compound	space group	system	theory	median mean free path of heat-carrying phonons [nm]	κ-weighted median phonon speed [km/s]	median τ of heat-carrying phonons [ps]
Ho2O3	C2/m	at 300 K	DFT (r2SCAN)	31	2.8	10